Simulation summary

PBEsol on r²SCAN geometries run on OsAl [Pm-3m], Rh migration by the vacancy mechanism, on Al's site, paired with a vacancy of Al (remark: not checked against measurements; a lower, disordered structure isn't counted; an upper bound; activation energies built on it missed their lab check) finished: barrier to long-range 3D migration = 4.55 eV, highest saddle-point energy for solute jumps, relative to the most stable solute–vacancy pair = 2.12 eV
DFT (r2SCAN) run on amorphous Ga-Zn oxide (Ga:Zn = 1:5), O atom (neighbours Zn at 1.87 Å (which has 3 O), Zn at 1.93 Å (4 O), Zn at 1.98 Å (4 O), Zn at 2.29 Å (4 O); 2.61 Å from the defect) at interstitial H (charge -1; as H on metal; nearest metals Zn at 1.7 Å, Zn at 1.7 Å, Ga at 2.9 Å, Zn at 3.2 Å and Zn at 3.2 Å) (remark: such values missed their lab check; a learned potential made the glass; usually not the lowest form at this charge; the sign means little, as η is near 1) finished: ¹⁷O quadrupolar coupling constant C_Q = 3.70 MHz, electric-field-gradient (EFG) asymmetry η = 0.91
r²SCAN molecular dynamics run on Cl-terminated Si(100)-(2×1) (one Cl per dimer atom), one impact of a neutral 75 eV Ar atom, perpendicular impact 0.1 Å from the topmost atom (Cl), trajectory 0.10 Å from Cl at +1.9 Å relative to the top and 0.67 Å from Si at the top, substrate T = 0 K, depth referenced to the highest host atom, negative values above it (remark: the slab is thin for this impact; one trajectory, not a mean) finished: depth z of the projectile 0.7 fs into the simulation = -5.61 Å, depth z of the projectile 4.1 fs into the simulation = -4.96 Å, depth z of the projectile 7.5 fs into the simulation = -4.31 Å, depth z of the projectile 11 fs into the simulation = -3.66 Å, depth z of the projectile 15 fs into the simulation = -3.03 Å, depth z of the projectile 16 fs into the simulation = -2.92 Å
B3LYP-D4/C-PCM run on third intermediate in the aqueous cleavage of the Si-N bond of Si(NHSiH3)(NH2)2-NH2 (a cluster model of silicon nitride) by HF with HCl, 3 further explicit waters, etchant at 1 mol/L, its parts already together, associative path; at this point: adduct finished: Si–N distance to the leaving group = 1.709 Å, length of the new Si-O bond = 1.675 Å, bond angle between the newly attached and departing groups = 125 degrees
B3LYP-D4/C-PCM with no outer waters run on aqueous [Rh(NH3)4(H2O)2]³⁺, octahedral, singlet finished: highest harmonic frequency = 3789 cm⁻¹
DFT (r2SCAN) run on O-vacancy defect near the interface between Si2N2O and Si(001), a-Si2N2O side, 1.8 Å from interface 2, site with 2 Si nearest neighbors (remark: one site in one model; one charge is only metastable; the defect moves or rebonds away from this site; its rebonding leaves an atom further out short of a bond; the same calculation in HSE06 missed its lab check) finished: +2/+1 CTL with respect to the VBM of Si = -1.15 eV
optB88-vdW//rev-vdW-DF2 run on reaction Ru(C2H5)Cp(CO)2* → Ru(C2H5)(CO)2* + (Cp)* on Ru(10-15) precovered with 8.9 O per nm², lateral cell area: 1.69 nm² (remark: the same calculation in rev-vdW-DF2 missed its lab check on clean surfaces' barriers; the layer rearranges into a higher form than its reference, and a lower one may exist; the layer has a lower arrangement that the search missed; the search may have missed a lower arrangement of the layer; DFT didn't follow the whole path) finished: energy barrier for the surface reaction from the adsorbed initial state = 1.82 eV
ωB97X-D3(BJ) run on gaseous Co(CF3)(CO)3⁺, doublet, cation of: tricarbonyl(trifluoromethyl)cobalt finished: highest Hirshfeld spin density on any one CO ligand = 0.00
r²SCAN+rVV10//rev-vdW-DF2 run on atomic F adsorbed on Al/Ir-terminated IrAl(110) precovered with 11.7 F per nm², lateral cell area: 1.02 nm² (remark: the same calculation in rev-vdW-DF2 missed its lab check on clean surfaces; the surface itself rearranges; the layer rearranges into a lower form than its reference; an adsorbed state may be short-lived; the layer has a lower arrangement that the search missed; may include a further rebuilding of the surface) finished: E_ads (negative if bound) = -4.56 eV, change in E_ads with respect to the pristine surface (positive = less strongly bound) = -0.28 eV
hybrid DFT (HSE06) run on an O vacancy near the interface of amorphous SiO2 on β-Ga2O3(010), 4.3 Å into the amorphous SiO2 from interface 1, at a site bonded to 2 Si (remark: one site in one model; a nearby site is lower; a lower state of another sort isn't counted; not converged with the cell's size; this method missed its lab check; includes rebonding) finished: configuration coordinate displacement ΔQ for the +2/0 transition = 19.5 amu^½ Å
ωB97X-D3(BJ) run on gas-phase abstraction Mo((CH3)3CN)2(N(CH3)2)2 + H → Mo((CH3)3CN)2(CH3NCH2)(N(CH3)2) + H2 finished: first reactant's reacting C–H bond length = 1.10 Å, Mayer bond order in reactant 1 of the C–H bond involved in the reaction = 0.95, Hirshfeld charge of Mo in the first reactant = 0.76 e, Hirshfeld atomic charge of the carbon at the reaction centre in the first reactant = -0.07 e
r²SCAN on HSE06 geometries run on MgO [Fm-3m], Sc on Mg's site next to Ti on Mg's site, charge 0, spin 3/2, about C2v symmetry, nucleus: Sc with 6 O at 2.12 to 2.22 Å, part of the defect, 2.71 Å from the atom with the most spin finished: net unpaired spin inside the atomic Voronoi polyhedron = 0.491 electrons
r²SCAN+rVV10 run on bare bixbyite Y2O3(111), ligand transfer O* + CF4 → O-CF3* + F*, which hands F to a top Y atom (originally bonded to 5 O), 1.94 nm² cell (remark: the ligand ends on another atom) finished: F···Y distance in the product between the atoms meant to bond = 4.31 Å, bond length of the newly formed C–O bond in the product state = 1.29 Å
LC-ωPBE-D3(BJ)/SMD//B3LYP-D4 run on the aqueous cleavage of the Si-Si bond of SiH(SiH3)2-SiH3 (a cluster model of silicon) by HF, 2 further explicit waters, etchant at 1 mol/L, an alternative to the lowest path found, associative path (remark: this method missed its lab check) finished: Gibbs free energy barrier at 25 °C (largest rise from the reactants or any preceding minimum) = 150.6 kJ mol⁻¹
DFT (r2SCAN) run on Os [P6_3/mmc, No. 194], dissolved V (remark: this method missed its lab check on differences between solutes) finished: equilibrium activation energy for diffusion by the vacancy mechanism, relative to its most stable site = 6.40 eV
HSE06 on r²SCAN geometries run on a-InZnO (In:Zn = 2:1), O atom (bonded to 1 In and 3 Zn at 1.93 to 2.27 Å), defect-free, melt-quenched sample 8 (remark: such values missed their lab check; a learned potential made the glass; the sign means little, as η is near 1) finished: ¹⁷O quadrupolar coupling constant C_Q = 1.97 MHz
r²SCAN + Landauer transport run on (20-25) symmetric tilt grain boundary about the [1-210] axis in hcp Ti (remark: this method missed its lab check) finished: AR = 1.50 fΩ m², mean electron reflection probability = 49.7 %, Landauer conductance divided by cross-sectional area = 0.3317 ×10¹⁵ S/m²
HSE06 on r²SCAN geometries run on a-InZnO (In:Zn = 1:1), O atom (bonded to 3 In; to 4 In without the defect; 3.28 Å from the defect) at an O vacancy (charge +2; the missing O was bonded to 4 In; nearest metals In at 2.3 Å, In at 2.5 Å, In at 2.7 Å, In at 2.8 Å and Zn at 3.1 Å) (remark: such values missed their lab check; a learned potential made the glass; includes a lasting rearrangement of the glass) finished: ¹⁷O quadrupolar coupling constant C_Q = 5.78 MHz
DFT (r2SCAN) run on amorphous Ga-Zn oxide (Ga:Zn = 2:1), Ga atom (with a share of the trapped electrons; neighbours O at 1.87, 1.92 and 1.98 Å; nearest metal Ga at 2.45 Å; 1.82 Å from the defect) at an O vacancy holding one H (charge -1; as H on metal; the missing O was bonded to 3 Ga; nearest metals Ga at 1.7 Å, Ga at 1.8 Å, Ga at 2.2 Å, Zn at 2.9 Å and Ga at 3.1 Å) (remark: not checked against measurements; a learned potential made the glass; metals trap two of the electrons; without the cell's charged background, about 0.2 eV higher per unit of positive charge; with the core hole its sign may differ) finished: Ga 1s BE shift (initial state only) vs. mean Ga BE of the defect-free film = 0.28 eV, defect-induced initial-state shift in the Ga 1s binding energy of the same atom = -0.33 eV
one-shot HSE06 on r²SCAN+rVV10 orbitals and geometries run on slab model of the orthorhombic Pca21 Hf0.5Zr0.5O2 (111) surface (free-standing, 6 cation layers), polar axis c, Hf and Zr in alternate planes, with 1 × (OH⁻ added on the positive face and H⁺ added on the negative face), doped with 1 Si for Hf per 45 Å² cell, dopants in the outermost cation layer at the polarization's negative face (remark: the same calculation in r2SCAN+rVV10 missed its lab check; includes a lasting rearrangement of the host) finished: E_seg(Si) relative to a mid-film site (negative means segregation is preferred) = -1.476 eV per Si
r²SCAN+rVV10 run on β-Si3N4(0001) with 6.0 OH and 6.0 NH per nm², after adsorbing 0.7 HF per nm², 1.50 nm² cell (remark: the starting surface has a lower form) finished: mean net atomic charge (Bader) of added H with 1 O neighbors = 0.64 e, mean H-O bond distance for added H coordinated to 1 O = 0.982 Å
hybrid DFT (HSE06) run on α-quartz SiO2, pair made of nitrogen on the oxygen site and hydrogen in an interstitial position (N_O–H_i), net magnetization 1 μB (q = -1), 0 μB (q = -2), metastable geometry for q = -2 (remark: one charge is never the lowest (negative U); the pair isn't bound at some charges; the carrier changes its orbital on the way; one vibration describes it poorly; from an extrapolated curve; such barriers missed their lab check, and real ones can be far lower) finished: Eb (Marcus), electron capture, q = -1 = 0.20 eV, activation barrier for capture of a hole at charge -2, Marcus model = 0.87 eV
DD-r²SCAN run on monoclinic HfO2, pair made of indium on the hafnium site and lithium in an interstitial position (In_Hf–Li_i), lowest-energy configuration for each charge state (remark: the supercell may bias an open shell's anisotropy; not checked against measurements) finished: lowest principal value of the elastic dipole tensor for q = +1, EF = E_VBM (positive = expansive) = 4.3 eV, middle principal elastic dipole moment at charge +1, Fermi level at VBM (sign convention: positive expands the crystal) = 7.9 eV, P1 in the +1 charge state for EF = Ev (elastic dipole principal values ordered P1 ≥ P2 ≥ P3, positive for dilatation of the crystal) = 9.5 eV
HSE06 (relaxed in HSE06) run on H interstitial in amorphous In-Hf-Zn-O (In:Hf:Zn = 3:1:2), 145-atom supercell, sample 5, EF at the CBM, referenced to ½H2 (remark: a learned potential made the glass; the activation energy is too high, to judge by measurements on In-Ga-Zn oxides) finished: formation plus migration energy for long-range diffusion, from the lowest-energy site, charge state +1 = 0.58 eV
DFT (r2SCAN) run on a-InGaO (In:Ga = 1:2), O atom (bonded to 3 Ga; to 1 In and 2 Ga without the defect; 3.50 Å from the defect) at an O vacancy holding two H (charge +2; as one H on metal and a hydroxyl; the missing O was bonded to 2 In and 1 Ga; nearest metals Ga at 1.9 Å, In at 2.3 Å, In at 2.4 Å, In at 3.4 Å and Ga at 3.5 Å) (remark: not checked against measurements; a learned potential made the glass; includes a lasting rearrangement of the glass; without the cell's charged background, about 0.2 eV higher per unit of positive charge; with the core hole its sign may differ) finished: O 1s BE shift (initial state only) vs. mean O BE of the defect-free film = 0.37 eV, defect-induced initial-state shift in the O 1s binding energy of the same atom = 0.39 eV
HISS run on N on O's site near the interface of amorphous HfO2 on amorphous In3GaZn2O8, 2.6 Å into the amorphous In3GaZn2O8 from interface 1 (remark: one site in one model; a metastable level in HSE06; includes a wider rearrangement of the stack; the same calculation in HSE06 missed its lab check) finished: (+2/+1) charge transition level above the VBM of amorphous In3GaZn2O8 = 1.99 eV
DFT (r2SCAN) run on amorphous In-Ga-Zn oxide (In:Ga:Zn = 1:3:6), O atom (bonded to 2 Ga and 1 Zn; 3.02 Å from the defect) at an O vacancy (charge +2; the missing O was bonded to 4 Zn; nearest metals Zn at 2.4 Å, Zn at 2.8 Å, Zn at 3.0 Å, Zn at 3.1 Å and Ga at 3.6 Å) (remark: such values missed their lab check; a learned potential made the glass; includes a lasting rearrangement of the glass) finished: ¹⁷O quadrupolar coupling constant C_Q = 5.50 MHz, electric-field-gradient (EFG) asymmetry η = 0.36
r²SCAN+rVV10 run on Si–Co–Si-terminated CoSi2(111) dosed from the pristine state to 12.8 adsorbed Cl per nm², removal of one surface atom as Co(g), A = 1.10 nm² per surface cell (remark: not checked against measurements; a rebuilt layer, which a real surface needn't reach; an upper bound) finished: minimum removal energy over the sites sampled, any ligands coming from the surface = 6.11 eV
HSE06 on r²SCAN geometries run on amorphous Ga-Zn oxide (Ga:Zn = 1:1), Zn atom (bonded to 4 O at 1.89 to 2.14 Å), defect-free, quenched sample 3 (remark: such values missed their lab check; a learned potential made the glass) finished: ⁶⁷Zn quadrupolar coupling constant C_Q = 18.5 MHz
r²SCAN+rVV10 run on reconstructed clean C54-TiSi2(001) after adsorption of 23.0 F per nm², A = 1.57 nm² per surface cell (remark: a rebuilt layer, which a real surface needn't reach; r2SCAN+rVV10's magnetism here may be an artefact) finished: surface work function = 5.68 eV, ΔΦ relative to the unmodified surface = 1.18 eV
DD-PBE0 on HSE06 geometries run on ordered Hf0.5Zr0.5O2 [Pc, No. 7], pair made of tungsten on the hafnium site and a vacant oxygen site (W_Hf–Va_O), polar orthorhombic phase, Hf and Zr in alternate (001) planes, charge -1, spin 1/2, on the O site with 1 Hf and 2 Zr at a mean 2.11 Å, about C1 symmetry, nucleus: Zr with 7 O at 2.03 to 2.32 Å, 3.44 Å from the atom with the most spin (remark: hardly checked against measurements for such a metal; this charge is never the stable one; the ground state is unsure; the isotropic part is numerically unsure by about 3 MHz; the isotropic part lacks core polarization) finished: ⁹¹Zr Fermi contact term A_iso = -7.25 MHz
r²SCAN + T-matrix and Boltzmann transport run on monoclinic Ga2O3, iridium on the gallium site (Ir_Ga), octahedral Ga site, neutral charge state, defect concentration 1 × 10²⁰ cm⁻³, directionally averaged (remark: this method missed its lab check; probably a little high, from the phonon mesh) finished: relative decrease in lattice thermal conductivity κL at 300 K = 11 %, thermal resistivity increment ΔW (300 K) = 6.4 m K/kW